Computed values

one adsorbed Os atom on an Ir(111) substrate
functional: r²SCAN+rVV10
remark: functionals disagree on its spin
shortest distance to an Ir atom at the most stable adsorption site: 2.41 angstrom
height h at the preferred adsorption site, above the top atom of the clean surface: 1.79 angstrom
Bader charge at the lowest-energy site: 0.19 e
size of the adatom's Hirshfeld spin moment at its lowest-energy binding site: 1.84 μB
energy cost of moving from the fcc to the hcp hollow: -0.118 eV

single adsorbed W atom on W(110) surface-alloyed with Ir to 25% of the top layer
functional: r²SCAN+rVV10
remark: the added element's arrangement is assumed
shortest distance to an Ir atom at the most stable adsorption site: 2.42 angstrom
height h at the preferred adsorption site, above the top atom of the clean surface: 1.57 angstrom
Bader charge at the lowest-energy site: 0.06 e
size of the adatom's Hirshfeld spin moment at its lowest-energy binding site: 0.00 μB